DFT results

According to HSE06, a tungsten–hydrogen defect pair (W<sub>Hf</sub>–H<sub>i</sub>) in ordered Hf<sub>0.5</sub>Zr<sub>0.5</sub>O<sub>2</sub> in #7 (total magnetic moment 1 μB for q = -2 and 0 μB for q = -3, metastable configuration at q = -2) (remark: such barriers missed their lab check, and real ones can be far lower) has a classical electron-capture energy barrier from the crossing of the configuration-coordinate curves, initial charge -2 of 0.00 eV and an electron capture barrier from Marcus theory (initial charge state -2) of 0.00 eV.

According to HISS, magnesium replacing hafnium (Mg<sub>Hf</sub>) in ferroelectric orthorhombic hafnium dioxide (spin-polarized, total moment 0 μB at charge state 0 and 1 μB at charge state -1) (remark: one charge is never the lowest (negative U); the carrier changes its orbital on the way; one vibration describes it poorly; from an extrapolated curve; such barriers missed their lab check, and real ones can be far lower) has a classical electron-capture energy barrier from the crossing of the configuration-coordinate curves, initial charge 0 of 0.00 eV, an electron capture barrier from Marcus theory (initial charge state 0) of 0.01 eV and a nonradiative hole capture barrier in the Marcus approximation, charge state -1 before capture of 0.25 eV.